Simulation summary

HfSnTe3S (P-1) by HSE12s → density of states within about 0.4 eV of the Fermi level 0.297 states/eV per atom
Hg5S2SeTe2 (R3m) by Stillinger-Weber (force field) → lowest optical phonon at the zone centre (negative if imaginary) 24.66 cm⁻¹
PdAu2In (F-43m, no. 216) by optB86b-vdW → volume 17.6 Å³ per atom
InMnVF6 (P312, no. 149) by DFT (PBEsol) → shear modulus (Hill average) 11.11 GPa, Young's modulus (Hill average) 30.11 GPa, elastic constant C11 69.31 GPa, elastic constant C12 44.56 GPa, elastic constant C13 23.31 GPa, elastic constant C33 31.81 GPa
Sr2Au (Cmce, no. 64) by v2-sregTM → density of states within about 0.2 eV of the Fermi level 0.835 states/eV per atom
CsK3Au2Sb2 (Pm) by SevenNet-l3i5 (machine-learned potential) (remark: doubtful: it relaxed to a cell whose proportions differ from the given one's by over 8%) → formation energy -0.54 eV per atom
YVO4 (I41/amd) by WC (remark: doubtful: it includes the strain energy of another functional's geometry) → formation energy -3.06 eV per atom
AuLi (Pmma) by DFT-LDA → density of states within about 0.4 eV of the Fermi level 0.241 states/eV per atom
Ba2FeLi (R3m, no. 160) by PET-OMat-S (machine-learned potential) (remark: not the ground state) → elastic constant C44 4.16 GPa, Poisson's ratio (Hill average) 0.314, longitudinal speed of sound in a polycrystal 2.491 km/s, transverse speed of sound in a polycrystal 1.297 km/s, elastic Debye temperature 127.4 K
Ge2C3 (C2/m), on the lattice of Si2C3 by r2SCAN meta-GGA (remark: doubtful: two programs disagree under PBEsol) → calculated band gap 0.73 eV
Mg5Si (P-62m, no. 189) by PET-MAD-S 1.6 (machine-learned potential) → volume 20.6 Å³ per atom
CoCu8 (I4/mmm, no. 139) by PET-OMat-S (machine-learned potential) → formation energy 0.07 eV per atom